Computed values

With hybrid DFT (HSE06), we obtain for the Mg-P pair (Mg_Si–P_C) in 4H-silicon carbide (4H polytype, charge +1, spin 1, on the quasi-cubic site of C and the quasi-cubic site of Si, about Cs symmetry, nucleus: C with 4 Si at 1.87 to 1.90 Å, 2.84 Å from the atom with the most spin, mean of 2 alike) a smallest-magnitude principal value of the ¹³C hyperfine tensor of 2.68 MHz, a middle principal component of the carbon-13 HFC tensor (ordered by magnitude) of 2.87 MHz, a largest-magnitude principal component of the carbon-13 HFC tensor of 15.4 MHz and a core polarisation term of the ¹³C isotropic HFCC of -4.62 MHz.